DFT results

gaseous V(NMe2)2, name: bis(dimethylamido)vanadium by r2SCAN-D4//ωB97X-D3(BJ) (remark: not checked against measurements; a ground state's spin is unsure) → adiabatic electron affinity 0.30 eV, anion vertical detachment energy 0.80 eV